LDA predicts that TiV₂Nb₂Cr₂ (space group C2/m) (remark: doubtful: it includes the strain energy of another functional's geometry) has a mixing enthalpy with respect to C2/m Ti₃Nb₂Cr₂ and C2/m V₃Nb₂Cr₂ of -5.932 meV per atom.